Computed values

second intermediate in the aqueous cleavage of the Si-H bond of Si(OSiH3)(SiH3)2-H (a cluster model of silicon's native oxide) by HF with H3O⁺, 3 further explicit waters, etchant at 1 mol/L, its parts already together, associative path; at this point: adduct by ωB97M-V/SMD//B3LYP-D4 -> Si-H Wiberg bond order (bond to the leaving group) 0.92, intrinsic atomic orbital charge on the central Si 0.67 e, intrinsic atomic orbital charge on the leaving H -0.15 e, Si-F Wiberg bond order (new bond) 0.27
the third transition state in the aqueous oxidation of the Si-H bond of SiH2(OH)-H by peracetic acid, 3 further explicit waters, etchant at 1 mol/L, multistep oxidation; at this point: H-O forms, Si-H breaks, O-O breaks and 3 H transfers by ωB97M-V/SMD//B3LYP-D4 -> Si-H Wiberg bond order (bond to the leaving group) 0.59, intrinsic atomic orbital charge on the central Si 1.10 e, intrinsic atomic orbital charge on the leaving H -0.16 e
intermediate in the aqueous cleavage of the Si-H bond of Si(SiH3)2(OH)-H (a cluster model of silicon) by NH2O⁻, 3 further explicit waters, etchant at 1 mol/L, associative path; at this point: adduct by ωB97M-V/SMD//B3LYP-D4 -> Si-H Wiberg bond order (bond to the leaving group) 0.88, intrinsic atomic orbital charge on the central Si 0.74 e, intrinsic atomic orbital charge on the leaving H -0.18 e
the first transition state in the aqueous cleavage of the Si-H bond of SiH2(SiH3)-H (a cluster model of silicon) by water (helped by NH3), 3 further explicit waters, etchant at 1 mol/L, associative path; at this point: Si-O forms and H transfer by ωB97M-V/SMD//B3LYP-D4 -> Si-H Wiberg bond order (bond to the leaving group) 0.94, intrinsic atomic orbital charge on the central Si 0.45 e, intrinsic atomic orbital charge on the leaving H -0.16 e, Si-O Wiberg bond order (forming bond) 0.19
second transition state in the aqueous cleavage of the Si-H bond of Si(SiH3)(SnH3)(OH)-H (a cluster model of SiGeSn) by HF2⁻, 3 further explicit waters, etchant at 1 mol/L, associative path; at this point: Si-H breaks and H transfer by ωB97M-V/SMD//B3LYP-D4 -> Si-H Wiberg bond order (bond to the leaving group) 0.38, intrinsic atomic orbital charge on the central Si 0.95 e, intrinsic atomic orbital charge on the leaving H -0.32 e
the first transition state in the aqueous cleavage of the Si-H bond of SiF3-H by acid hydrolysis with H3O⁺, 3 further explicit waters, etchant at 1 mol/L, associative path; at this point: 2 Si-O bonds form and H transfer by ωB97M-V/SMD//B3LYP-D4 -> Si-H Wiberg bond order (bond to the leaving group) 0.83, intrinsic atomic orbital charge on the central Si 1.75 e, intrinsic atomic orbital charge on the leaving H -0.25 e
intermediate in the aqueous oxidation of the Si-H bond of Si(SiH3)3-H (a cluster model of silicon) by H2O2, 1 further explicit water, etchant at 1 mol/L, multistep oxidation; at this point: adduct by ωB97M-V/SMD//B3LYP-D4 -> Si-H Wiberg bond order (bond to the leaving group) 0.75, intrinsic atomic orbital charge on the central Si 0.20 e, intrinsic atomic orbital charge on the leaving H -0.26 e, Si-O Wiberg bond order (new bond) 0.28